orthorhombic Sr₄Rh₃P (Pmm2) was studied in PET-OMat-S (machine-learned potential), where its bulk modulus equals 43 GPa.
Within PBEsol, InAl5As4Bi2 (P3m1) is found to have a bulk modulus of 56 GPa.